First-principles data

## SiMe3(OEt) adsorbed on Si(100)-(2×1), with one Cl on each dimer atom, coverage 0.85 per nm², intact
ωB97M-V//r²SCAN+rVV10 results
remark: not checked against measurements
ΔE_ads (negative means binding): -0.46 eV

## α-cristobalite SiO2(101) with 4.9 single Si-OH groups per nm², reaction O-GaEt2* → O-GaHEt* + CH2=CH2 (β-hydride elimination; following O-H* + GaEt3 → O-GaEt2* + C2H6; the grafted Ga is bonded to one O and one OH of the surface), 1.63 nm² cell
rev-vdW-DF2//r²SCAN+rVV10 results
remark: not checked against measurements
reaction energy to the separated products: 1.66 eV
reaction energy to infinitely separated products (best site among those sampled): 1.29 eV
ΔE_rxn (adsorbed products, before desorption): 1.25 eV
product desorption energy: 0.42 eV

## an isolated pair of neutral Ge and Ta atoms, lowest electronic state found, relative to the separate atoms
scalar-relativistic ωB97M-V results
remark: not checked against measurements; lacks spin-orbit coupling, which matters here
pair potential V(r) at r = 1 Å: 177.1 eV
pair potential V(r) at r = 1.1 Å: 111.8 eV
pair potential V(r) at r = 1.2 Å: 71.06 eV
pair potential V(r) at r = 1.3 Å: 45.47 eV
pair potential V(r) at r = 1.4 Å: 29.21 eV
pair potential V(r) at r = 1.5 Å: 18.48 eV

## polar orthorhombic (Pca21) HfO2 with Ce on 12.5% of the cation sites, with the dopants filling adjacent cation planes in turn, normal to the polar phase's a axis, stress-free, Hf28Ce4O64 cell, uniform polarization reversal with oxygen crossing the cation planes, through Pbcm
LDA results
remark: the same calculation in r2SCAN+rVV10 missed its lab check; real films switch at far lower fields
homogeneous-switching coercive field from the path's steepest slope, forward: 16.3 MV/cm
E_c,int from the path's maximum slope, backward direction: 16.3 MV/cm

## I atom elimination from SnF3I upon gas-phase electron capture to leave the SnF3⁻ anion
CCSD(T)//ωB97X-D3(BJ) results
remark: not checked against measurements
thermochemical threshold E_th(0 K): -1.66 eV

## cubic Y2O3, Y vacancy, in its lowest form at each charge
r2SCAN results
remark: not checked against measurements
relaxation volume in charge state 0: 4.4 Å3

## SnCl2(OCH2CF3) + Cl⁺ + 2e⁻ channel in the electron ionization of gas-phase SnCl3(OCH2CF3)
B2GP-PLYP-D3(BJ)//ωB97X-D3(BJ) results
remark: not checked against measurements
thermochemical threshold E_th(0 K): 16.36 eV

## Ta(NH3)F4* dissociation to Ta(NH3)F3* + F* over ε-TaN(10-11) with N termination
optB88-vdW//rev-vdW-DF2 results
remark: the same calculation in rev-vdW-DF2 missed its lab check; the barrier may be too low, as DFT didn't follow the whole path
forward barrier E_a,fwd, referenced to the adsorbed reactant: 0.23 eV

## TiSi2 (Fddd), Pd substituting for Ti at the (001) stacking fault, with a shift of 1/4[110], axes b < a < c
PBEsol on r²SCAN geometries results
remark: not checked against measurements
E_seg at the site nearest the fault plane, negative for binding: -0.232 eV

## B20 RhGe (P213), r2SCAN structure
HSE06 + Boltzmann transport with a constant mean free path results
remark: the same calculation in r2SCAN missed its lab check; the mean Hall coefficient's sign depends on the scattering that is assumed
ordinary low-field Hall coefficient R_H at 295 K (negative for electrons): 26.6 ×10⁻¹⁰ m³/C

## gaseous ZrF2(OH)2, name: difluorodihydroxozirconium
CCSD(T)//ωB97X-D3(BJ) results
remark: not checked against measurements
ionization energy without geometry relaxation: 12.31 eV
adiabatic ionization potential: 11.36 eV

## BaTiO3 (P4mm), tetragonal perovskite structure, in shear on (010) along [001], other stresses relaxed
r2SCAN results
remark: in r2SCAN the structure is unstable, or nearly so, even before it's strained
shear stress based on instantaneous area at a shear strain γ of 1.4%: 0.85 GPa
shear stress based on instantaneous area at a shear strain γ of 1.92%: 1.41 GPa
shear stress based on instantaneous area at a shear strain γ of 2.4%: 1.96 GPa
shear stress based on instantaneous area at a shear strain γ of 3.5%: 3.03 GPa
shear stress based on instantaneous area at a shear strain γ of 7%: 6.27 GPa
shear stress based on instantaneous area at a shear strain γ of 10.5%: 8.75 GPa

## native copper oxide modeled as Cu2O(100) with 5.6 bridging OH nm⁻², reaction O-H* + Mo(NtBu)2(NMe2)2 → O-Mo(NtBu)2(NMe2)* + HNMe2 (Mo(NtBu)2(NMe2)2 = bis(tert-butylimido)bis(dimethylamido)molybdenum), 1.43 nm² cell
r²SCAN+rVV10 results
remark: not checked against measurements
energy of the adsorbed products relative to the separated reactants: -2.07 eV
overall energy change of reaction from isolated reactants to isolated products: -1.51 eV
by-product desorption energy: 0.56 eV

## RuAl (Pm-3m), unsupported (111) film with a thickness of 3.01 nm, made, 35 atomic layers, both faces Al-terminated
RPBE on rescaled r²SCAN geometries results
remark: this method missed its lab check on elements' work functions
work function: 4.39 eV

## isolated neutral Ne–Cs atom pair, lowest electronic state found, classical scattering by the repulsive part of the potential, by centre-of-mass energy
scalar-relativistic r²SCAN results
remark: not checked against measurements; the basis may hold a barely bound electron too tightly
σ_MT(E = 3000 eV): 0.497 Å²

## one Au atom on a free-standing 1H-MoTe2 sheet with an isolated Mo vacancy
RPBE on r²SCAN+rVV10 geometries results
remark: not checked against measurements; leaving the opening costs more
activation energy for penetration of the sheet from its lowest-energy site: 1.62 eV

## clean W(110) surface, tetrakis(dimethylamido)hafnium adsorbed on a full inhibitor layer of iodoethane (bound by EtI → C2H4* + I* + ½ H2; 2.7 per nm²), less one molecule per cell,, 1.48 nm² cell
transition-state theory on optB88-vdW//r²SCAN+rVV10 results
remark: not checked against measurements; the reference layer relaxed to a lower form; with estimated vibrations
activation energy for molecular desorption from the Arrhenius equation at 250 °C: 1.00 eV
log10 of the rate coefficient for molecular desorption in s⁻¹ at 150 °C: 7.1
log10 of the rate coefficient for molecular desorption in s⁻¹ at 250 °C: 9.4
log10 of the rate coefficient for molecular desorption in s⁻¹ at 350 °C: 11.0

## clean Cu(111) surface, reaction MoO2Cl2 → MoO2Cl* + Cl* at a full inhibitor layer of 3-hexyne (bound by hexyne → C6H9* + ½ H2; 2.7 per nm²), 1.48 nm² cell, gas at 10 Pa
transition-state theory on optB88-vdW//r²SCAN+rVV10 results
remark: not checked against measurements; the product can fall back, so it assumes a further step that takes 1 s; with estimated vibrations
log10(r_net / s⁻¹) per site at 250 °C, competing reactions neglected: -4.7
log10(r_net / s⁻¹) per site at 400 °C, competing reactions neglected: -6.5
log10(r_net / s⁻¹) per site at 550 °C, competing reactions neglected: -7.6

## gas-phase oxygen transfer Ru(tmm)(CO)2 + N2O → RuO(tmm)(CO)2 + N2, tmm: trimethylenemethane
ωB97M-V//ωB97X-D3(BJ) results
remark: this method missed its lab check on transition metals' reaction enthalpies; a species has a lower, rearranged form
enthalpy change from reactants to products at 298 K: -90.9 kJ/mol
Gibbs free energy change for the reaction at 100 °C and 1 bar: -94.6 kJ/mol
Gibbs free energy change for the reaction at 200 °C and 1 bar: -95.8 kJ/mol
Gibbs free energy change for the reaction at 300 °C and 1 bar: -97.0 kJ/mol
Gibbs free energy change for the reaction at 400 °C and 1 bar: -98.4 kJ/mol

## H2 on Si-terminated TaSi2(10-12)
RPBE//rev-vdW-DF2 results
remark: the same calculation in rev-vdW-DF2 missed its lab check
binding energy to the surface (negative if bound): 0.01 eV

## CoCp(CO)2 adsorbed on Ru(0001), with a full layer of H in fcc hollows, coverage 0.99 per nm², intact
r²SCAN+rVV10 results
E_def(surface): 0.00 eV
adsorbate distortion energy: 0.01 eV
adsorbate-surface interaction energy E_int at the adsorbed geometry: -0.65 eV
dispersion component of the adsorption energy from the nonlocal correlation functional: -0.50 eV

## monoclinic HfO2(010) between W(110) electrodes, W atom (bonded to 2 O at 2.10 to 2.14 Å and 6 W at 2.66 to 3.29 Å; in the electrode's outer plane) in a stack
r²SCAN ΔSCF results
remark: atoms' shifts narrowly missed their lab check; one small model of the interface
W 4f7/2 CEBE (zero at E_F, scale calibrated to one measured line): 31.57 eV
ΔBE (W 4f, vs. electrode-interior mean): 0.55 eV

## gas-phase dissociation AlF3(PMe3) → AlF3 + PMe3
r²SCAN-D4//ωB97X-D3(BJ) results
remark: not checked against measurements
bond dissociation energy at 0 K: 1.60 eV

## AlCl3I* → AlCl2I* + Cl* on Al/Sc-terminated Al3Sc(111)
RPBE//rev-vdW-DF2 results
remark: this method puts whole depositions too far uphill
energy of reaction with all species adsorbed separately: -0.59 eV

## As-site-doped InAs (F-43m) with 6.6×10²⁰ Si atoms per cm³ (3.7% of that sublattice), periodic array of neutral dopants, at the undoped r2SCAN+rVV10 lattice, no spin-orbit coupling
r2SCAN results
remark: the same calculation in HSE06 missed its lab check
doping-induced increase in optical bandgap: 0.418 eV
m*_h,opt: 0.478 mₑ
unscreened free-carrier plasma energy: 1.38 eV

## extra Sn atom in amorphous sp²-bonded BN, charge +1, Fermi level at mid-gap, mean over cells' lowest sites
r²SCAN+rVV10 on r²SCAN geometries results
remark: not checked against measurements; the glass is a bond-switching model; the glass settled further in some cells; charge or spin leaves the guest in some cells
heat of solution relative to bulk Sn: 0.72 eV
solution energy relative to a free tin atom: -2.67 eV

## AgO (P42/mmc), r2SCAN structure
r²SCAN+SOC + Boltzmann transport with a constant mean free path results
remark: the same calculation in r2SCAN missed its lab check
effective carrier density derived from the magnitude of the averaged Hall coefficient at 295 K: 6.62 ×10²² cm⁻³
295 K Hall mobility per nm of MFP: 0.529 cm2/V·s

## Nb (Im-3m), vacancy-mediated jump of one Cr solute atom into an adjacent vacant Nb site, 2.86 Å jump with fractional vector 0.5, 0.5, 0.5
r²SCAN + a wind-force scattering model results
remark: this method missed its lab check; its sign is often wrong in transition metals
wind effective charge–resistivity product K for current along the hop direction (negative if the atom is pushed with the electrons): 56 μΩ·cm

## tetragonal (P42/nmc) Hf0.5Zr0.5O2 with Ti on 6.25% of the cation sites, clamped to the polar phase's (111) plane at -2% biaxial strain, in its own lowest orientation, one quasi-random Hf15Zr15Ti2O64 cell
PBEsol results
remark: not checked against measurements; the tetragonal cell is distorted, and is tetragonal only on average
computed electronic band gap (counting any defect levels): 3.3 eV

## Si2N2O (Cmc21), vacancy–F defect pair (V_Si–F_O), in its lowest form at each charge
DD-r²SCAN results
remark: not checked against measurements
transition level ε(1-/2-) measured from the VBM: 3.78 eV
pressure coefficient of ε(-1/-2) − E_V: 23 meV/GPa
pressure dependence of the (-1/-2) level depth below E_C, d(E_C − E_T)/dP: 40 meV/GPa

## CuAl2 (I4/mcm), O at a vacancy trap on the Al sublattice, O next to 3 Al, including the vacancy's formation, O taken from O2 gas, removed Al referred to the pure element
r²SCAN+rVV10 on rescaled r²SCAN geometries results
remark: not checked against measurements
E_sol (no ZPE): -2.97 eV
dissolution energy with r2SCAN zero-point correction: -2.93 eV

## the gas-phase ligand exchange Zn(CH3)2 + SiH3N(CH3)2 → Zn(N(CH3)2)(CH3) + SiH3CH3
ωB97X-D3(BJ) results
entropy of activation at 298 K with respect to the free reactants (singlet channel, 1 bar standard state): -182.9 J/(mol K)
zero-point energy correction to the activation enthalpy from separated reactants (singlet pathway): 7.1 kJ/mol